Calculated properties

[r2SCAN molecular dynamics] bare α-Al2O3(0001), recoil ejection of Al from the surface, kick along the outward normal to the Al atom, which has 6 Al-O bonds to the surface and lies 1.01 Å below the highest atom, 1.37 nm² cell at 0 K, one trajectory after a recoil of 25.2 eV: F_restoring on Al at t = 4.08 fs = 6.30 eV/Å, F_restoring on Al at t = 8.41 fs = 3.05 eV/Å, F_restoring on Al at t = 12.19 fs = 4.46 eV/Å, F_restoring on Al at t = 17 fs = 6.60 eV/Å, F_restoring on Al at t = 21.4 fs = 6.37 eV/Å, F_restoring on Al at t = 27.4 fs = 4.07 eV/Å